Computed values

DFT (r2SCAN) run on LaYAgAl in No. 216 finished: electronic density of states near the Fermi level (within about 0.2 eV) = 0.832 states/eV per atom, average electron speed at the Fermi level = 2.365 10⁵ m/s
DFT (r2SCAN) run on (110)-oriented La4SbSe2S surface in No. 74, 9.1 Å film finished: electronic density of states near the Fermi level (within about 0.2 eV) = 0.434 states/eV per atom
DFT-PBEsol run on (001)-oriented Sc2Ti2Sn2N surface in No. 139, 7.4 Å film finished: electronic density of states near the Fermi level (within about 0.2 eV) = 0.766 states/eV per atom
DFT-PBEsol run on (11-20)-oriented NiAgCu4Al2 surface in No. 160, 10.3 Å film (remark: doubtful) finished: electronic density of states near the Fermi level (within about 0.2 eV) = 0.406 states/eV per atom
hybrid DFT (HSE06) run on (10-10)-oriented Y3NiIn5 surface in No. 189, 19.1 Å film finished: electronic density of states near the Fermi level (within about 0.2 eV) = 0.370 states/eV per atom
DFT-PBEsol run on CrNi5 in No. 123 finished: electronic density of states near the Fermi level (within about 0.2 eV) = 1.506 states/eV per atom, spin polarization near the Fermi level = -47.44 %, G_Hill = 110.2 GPa, polycrystalline Young's modulus (Hill) = 286.8 GPa, single-crystal elastic constant C11 = 431.4 GPa, single-crystal elastic constant C12 = 97.46 GPa
DFT-PBEsol run on (001)-oriented Rh5Ni4 surface in No. 139, 5.5 Å film finished: electronic density of states near the Fermi level (within about 0.2 eV) = 1.957 states/eV per atom, spin polarization near the Fermi level = -2.67 %, maximum local spin moment = 0.392 Bohr magnetons
HISS+SOC run on (100)-oriented HfPd2Cu surface in No. 139, 7.9 Å film finished: electronic density of states near the Fermi level (within about 0.2 eV) = 0.536 states/eV per atom
MS-B86bl run on V3S2 in I4/mmm, sheet, 2 layers finished: electronic density of states near the Fermi level (within about 0.2 eV) = 0.602 states/eV per atom
WC run on CoCu3 in C2/m finished: electronic density of states near the Fermi level (within about 0.2 eV) = 0.889 states/eV per atom, average electron speed at the Fermi level = 2.849 10⁵ m/s, spin polarization near the Fermi level = -61.38 %, maximum local spin moment = 1.504 Bohr magnetons
DFT (r2SCAN) run on RhCu5, (010) film, about 7 Å thick finished: electronic density of states near the Fermi level (within about 0.2 eV) = 0.487 states/eV per atom
HISS run on Fe3Co2Ni in P4mm finished: electronic density of states near the Fermi level (within about 0.2 eV) = 0.363 states/eV per atom, spin polarization near the Fermi level = -50.75 %, maximum local spin moment = 3.134 Bohr magnetons
HISS run on HfIn2, (010)-oriented film, about 14 Å thick, with Sn for the outermost In finished: electronic density of states near the Fermi level (within about 0.2 eV) = 0.331 states/eV per atom
DFT (r2SCAN) run on (11-20)-oriented PtPd2Ge4 surface in No. 166, 9.8 Å film finished: electronic density of states near the Fermi level (within about 0.2 eV) = 0.351 states/eV per atom
DFT-PBEsol run on Sr2CuGa in R3m, (11-20) surface, 4.3 Å film finished: electronic density of states near the Fermi level (within about 0.2 eV) = 0.997 states/eV per atom
r²SCAN+SOC run on Y5TeSe5 in C2/m, (010) surface, 8.6 Å film finished: electronic density of states near the Fermi level (within about 0.2 eV) = 0.346 states/eV per atom